Simulation summary

- fluorinated In2O3(111) surface of the bixbyite phase at a F coverage of 3.4 nm⁻², ligand transfer F* + SiHCl(CH3)2 → H* + SiFCl(CH3)2, which hands H to a top In atom (originally bonded to 3 O and 3 F), surface area of 1.78 nm² per cell: rev-vdW-DF2//r²SCAN+rVV10 (remark: not checked against measurements; the reagent may bind far more strongly at the surface's O) initial-state adsorption energy E_ads (negative values indicate binding) -0.38 eV